Simulation summary

* ZrBaN₂ in P4/nmm, tetragonal, bands: hse06, direction: fastest, kelvin: 300, field: 100, length: 50: ensemble Monte Carlo (on r2SCAN's valleys corrected by HSE06) electron drift velocity at 100 kV/cm 1.26 10⁷ cm/s, average energy per electron in an electric field of 100 kV/cm 0.058 eV, average electron velocity over the first 50 nm at 100 kV/cm 1.20 10⁷ cm/s, Monte Carlo electron mobility along the field 180 cm²/(V s)